Calculated properties

[r²SCAN+rVV10] Fr5CuO2Te (P4/mmm): electron mass (in the ab plane) = 0.50 m_e, electron mass (along c) = 0.36 m_e
[DFT (r2SCAN)] Ba2CaV2O8 (R-3m, No. 166): elastic constant (C11) = 118 GPa, elastic constant (C12) = 52.7 GPa, elastic constant (C13) = 62.6 GPa, elastic constant (C33) = 179 GPa, elastic constant (C44) = 25.5 GPa, elastic constant (C14) = -0.3 GPa